First-principles data

Ta3MnRh4 (I4/mmm); r2SCAN+SOC; density of states within about 0.2 eV of the Fermi level 0.697 states/eV per atom; largest spin moment on one atom 3.715 μB; largest orbital moment on one atom, in size 0.021 μB
NiAg3 (C2/m); DFT-PBEsol; net moment 0.05 μB/atom
VNb3 (P4/mmm); DFT-PBEsol; bulk modulus 183 GPa
SrZnF5 (C2/c); optB88-vdW; density of states within about 0.4 eV of the Fermi level 1.063 states/eV per atom
Ag8CuNi (Cmmm), +1.5% equibiaxial strain in (001); DFT (r2SCAN); longest distance from Cu to its first shell of neighbours 2.849 Å; strain normal to the (001) plane -2.091 %
Hf2WC3 (P-3m1); DFT-PBEsol (remark: without LO-TO splitting); top optical phonon 646 cm-1
TaGeP (P4/nmm); DFT (LDA); density of states within about 0.2 eV of the Fermi level 0.248 states/eV per atom
Sr2ZnO3 (Immm); DSH; calculated band gap 5.04 eV
Dy2CuAu (Fm-3m), strained +3% in shear between [110] and [001]; DFT-PBEsol; net moment 2.36 μB/atom
BeAg2GeTe3Se (P1), (001) in-plane biaxial strain of +3%, no out-of-plane cell relaxation; hybrid DFT (HSE06); calculated smallest direct gap 1.222 eV; energy relative to the unstrained cell 14.96 meV/atom; mean in-plane stress, positive in tension 2.736 GPa
HfPd2O6 (P-31m); PBE0; calculated band gap 3.39 eV
MgTiO3 perovskite (Pnma); hybrid DFT (HSE06); calculated band gap 3.99 eV; vs experiment: MgTiO3 (R-3): band gap = 3.7 eV (298 K)
Ag2CaPbBr6 (R3); DFT-PBEsol; mean electron mass 0.84 m_e
Cd4Mg2STe5 (P3m1); DFT (r2SCAN) (remark: without LO-TO splitting); top optical phonon 298 cm-1
SrAgAuAl3 (P63/mmc); hybrid DFT (HSE06); energy of formation -0.42 eV/atom
SnVAsO6 (P312); DFT-PBEsol (remark: not the ground state); net moment 0.20 μB/atom